Calculated properties

wurtzite GaN with Be on 16.7% of the cation sites and Si on 16.7% of the cation sites (stress-free, one quasi-random Ga32Be8Si8N48 cell) was studied in HSE06 hybrid DFT (remark: this method missed its lab check), where its theoretical bandgap (counting any defect levels) equals 3.58 eV.

polar orthorhombic (Pca21) ZrO2 with Mg on 3.12% of the cation sites and compensating vacancies on 1.56% of the O sites ((111) film at +3% biaxial strain, one quasi-random Zr31MgO63 cell) was studied in HSE06 on r2SCAN+rVV10 geometries (remark: not checked against measurements; the polar phase is strongly distorted), where its theoretical bandgap (counting any defect levels) equals 5.22 eV.

Er-doped tetragonal (P42/nmc) ZrO2 with Er on 6.25% of cation sites and compensating vacancies on 1.56% of O sites (coherent with the (111) plane of the polar phase at -2% biaxial strain, in its own most stable orientation, one SQS supercell (Zr30Er2O63)) was studied in HSE06 on r2SCAN+rVV10 geometries (remark: not checked against measurements; 4f levels left out), where its theoretical bandgap (counting any defect levels) equals 5.65 eV.

La-doped layered hexagonal Al0.75Sc0.25N (16.7% of cation sites, layers held flat) (Al28Sc12La8N48 SQS supercell, one configuration, coherent with wurtzite (0001) at -2% biaxial strain) was studied in r2SCAN+rVV10 (remark: the same calculation in HSE06 missed its lab check), where its theoretical bandgap (counting any defect levels) equals 2.08 eV.